[revPBE] Co3 Ge2 Si1 Ti3 in P-6, As dopant on a Ge site (next to 3 Co and 6 Ti), dopant: As, 16.7%: density of states within about 0.4 eV of the Fermi level = 0.754 states/eV per atom
[r2SCAN] O4 S1 Se3 Th4 in I4mm: hole mass (harmonic mean over directions) = 0.387 m_e, highest zone-centre vibration of the computed cell = 496.1 cm⁻¹, energy of mixing from ThOSe and ThOS in the P4/nmm structure = 7.220 meV/atom